Simulation summary

Formula	Space group	System	Theory	Energy relative to the unstrained cell [meV/atom]	Mean in-plane stress, positive in tension [GPa]
Mg4N4V	P-43m	under biaxial strain of -1.2% in the (001) plane	MACE-MPA-0 (machine-learned potential)	3.142	-3.466